First-principles data

compound  case  theory  remark  result
hydroxylated (0001) surface of α-Al2O3 with a bridging OH coverage of 15.3 per nm²  ordered monolayer of the aminosilane C15H35NOSi (O-H* + R-SiMe2(NMe2) → O-SiMe2R* + HNMe2, R = 11-hydroxyundecyl), 2.04 × 10¹⁴ molecules/cm², 2 per cell  r2SCAN+rVV10 on rev-vdW-DF2 geometries  not checked against measurements  per-molecule reaction energy ΔEr (from the uncoated surface and gaseous reactant, ΔEr < 0 favorable) -1.18 eV
pristine Al(111)  ordered monolayer of the sulfonic acid C6H6O3S (R-SO3H → RSO3* + ½ H2, R = phenyl), 4.84 × 10¹⁴ molecules/cm², 2 per cell  BEEF-vdW on rev-vdW-DF2 geometries  not checked against measurements; a thicker slab binds a little more weakly  per-molecule reaction energy ΔEr (from the uncoated surface and gaseous reactant, ΔEr < 0 favorable) -1.85 eV
bare Mo(110)  ordered monolayer of the thiol C7H8S (R-SH → RS* + ½ H2, R = benzyl), 3.58 molecules per nm², 1 per cell  optB88-vdW on rev-vdW-DF2 geometries  not checked against measurements  per-molecule reaction energy ΔEr (from the uncoated surface and gaseous reactant, ΔEr < 0 favorable) -3.02 eV
pristine Pt(111)  ordered monolayer of the phosphonic acid C11H23O3P (R-PO(OH)2 → RPO3H* + ½ H2, R = undec-10-enyl), 3.75 × 10¹⁴ molecules/cm², 1 per cell  rev-vdW-DF2  not checked against measurements  per-molecule reaction energy ΔEr (from the uncoated surface and gaseous reactant, ΔEr < 0 favorable) -1.62 eV; area-normalized reaction energy with respect to the uncoated substrate and the vapor (negative values favorable) -6.1 eV/nm²; surface work function prior to functionalisation 5.99 eV